## interstitial hydrogen in low-density amorphous InGaZnO<sub>4</sub> (5.24 g/cm³), hydroxyl on Ga and In (O–metal distances 1.95 and 2.28 Å in that order), charge -1, closest O to H outside the hydroxyl at 2.64 Å
r2SCAN meta-GGA results
remark: a learned potential made the glass; this method's wavenumbers just missed their lab check
harmonic ν(O-H): 3779 cm^-1
r(O–H): 0.964 angstrom
Bader charge of the hydrogen atom: 0.57 e